1. TiZrNSe (P-6m2): DFT-PBEsol density of electronic states g(E) within roughly 0.2 eV on either side of the Fermi level 0.422 states/eV per atom, Hill-averaged shear modulus GH 106.0 GPa, VRH-averaged elastic modulus E 264.1 GPa, elastic stiffness coefficient c11 289.4 GPa, elastic stiffness coefficient c12 89.53 GPa, elastic stiffness coefficient c13 123.0 GPa
2. AgPtMg6 (I4/mmm): HISS+SOC density of electronic states g(E) within roughly 0.2 eV on either side of the Fermi level 0.235 states/eV per atom
3. WTaSe3S (Pm), +1.5% biaxial strain in (001), no Poisson relaxation: rVV10 density of electronic states g(E) within roughly 0.2 eV on either side of the Fermi level 0.522 states/eV per atom, strain energy 6.228 meV per atom, mean in-plane normal stress in the tension-positive convention 3.039 GPa
4. Au2InAl3 (P-4m2): hybrid DFT (HSE06) density of electronic states g(E) within roughly 0.2 eV on either side of the Fermi level 0.273 states/eV per atom